Computed values

compound  system  functional  remark  result
polar Pca2₁ ZrO2 containing Fe on 12.5% of cation sites together with compensating O-site vacancies on 3.12% of O sites  stress-free, one SQS (Zr28Fe4O62), homogeneous switching, polar layers become spacers and spacers become polar  HSE06 on r2SCAN+rVV10 geometries  -  calculated band gap (at the transition state) 3.78 eV
180° wall with an (010) wall plane in the polar o-phase (Pca2_1) of Hf0.5Zr0.5O2  with the tetragonal pattern reversed and the polar layers shifted by half a cell, cations ordered in planes that alternate along c  HSE06 on r2SCAN+rVV10 geometries  not checked against measurements  calculated band gap (of a single domain, on the supercell's k-mesh) 5.62 eV; calculated band gap (with the walls, on the supercell's k-mesh) 5.01 eV; valence band edge relative to a single domain's 0.45 eV; conduction band edge relative to a single domain's -0.16 eV